First-principles data

## ReSSe (R3m), same cell size and shape as WSSe
PBE+D3(BJ) results
average nearest-neighbour interatomic distance: 2.438 angstrom
mean Re-site bond distance (CN = 6): 2.471 angstrom

## alumina (R-3), uniaxially strained by +2% along [0001], zero transverse strain
PBEsol results
average nearest-neighbour interatomic distance: 1.862 angstrom
shortest center-to-vertex distance in the O coordination polyhedron: 1.844 angstrom
longest center-to-vertex distance in the O coordination polyhedron: 2.008 angstrom

## CGe2Si3 (Imm2), (001) plane strained biaxially by +4.5%, remaining dimensions unchanged
PBEsol results
average nearest-neighbour interatomic distance: 2.130 angstrom
shortest center-to-vertex distance in the C coordination polyhedron: 1.941 angstrom
longest center-to-vertex distance in the C coordination polyhedron: 2.136 angstrom

## InAlGa2S6 (Cm), +1.5% uniaxial strain along [010], other dimensions held
PBEsol results
average nearest-neighbour interatomic distance: 2.325 angstrom
shortest center-to-vertex distance in the Al coordination polyhedron: 2.389 angstrom
longest center-to-vertex distance in the Al coordination polyhedron: 2.552 angstrom

## MoO10SiV2, sheet, +1.5% in-plane uniaxial strain perpendicular to the shortest lattice vector
PBEsol results
average nearest-neighbour interatomic distance: 1.668 angstrom
thickness excluding van der Waals radii: 5.989 angstrom
shortest center-to-vertex distance in the Si coordination polyhedron: 1.659 angstrom
longest center-to-vertex distance in the Si coordination polyhedron: 1.660 angstrom
transverse in-plane strain ε_trans: 0.196 %

## CsIKNO8 (I-4m2), uniaxially strained by +2.4% along [110], zero transverse strain
PBE results
average nearest-neighbour interatomic distance: 1.822 angstrom
shortest center-to-vertex distance in the Cs coordination polyhedron: 3.241 angstrom
longest center-to-vertex distance in the Cs coordination polyhedron: 3.488 angstrom

## CGeSi2 (Pmm2), +2.25% shear deformation between [100] and [001]
PBE results
average nearest-neighbour interatomic distance: 2.092 angstrom
shortest center-to-vertex distance in the C coordination polyhedron: 1.982 angstrom
longest center-to-vertex distance in the C coordination polyhedron: 2.107 angstrom

## SrZrSb2 (R-3m), on the lattice of SrZrBi2
PBEsol results
average nearest-neighbour interatomic distance: 3.062 angstrom
mean Sb-site bond distance (CN = 6): 3.154 angstrom

## MgO2Sn, sheet
PBE results
average nearest-neighbour interatomic distance: 2.066 angstrom
thickness excluding van der Waals radii: 1.475 angstrom
unit-cell parameter a: 3.936 angstrom
mean Mg-site bond distance (CN = 4): 1.999 angstrom

## manganese phosphorus triselenide, sheet, same cell size and shape as MnPS3
PBE results
average nearest-neighbour interatomic distance: 2.297 angstrom
thickness excluding van der Waals radii: 3.477 angstrom
mean first-shell distance at the Se site: 2.212 angstrom

## AuIn3 (Fm-3m), same cell size and shape as In3Ga
PBEsol results
average nearest-neighbour interatomic distance: 3.142 angstrom
mean Au-site bond distance (CN = 8): 3.142 angstrom

## LuAlO3 (Cm), on the lattice of InAlO3
PBE results
average nearest-neighbour interatomic distance: 1.924 angstrom
mean first-shell distance at the Lu site: 2.185 angstrom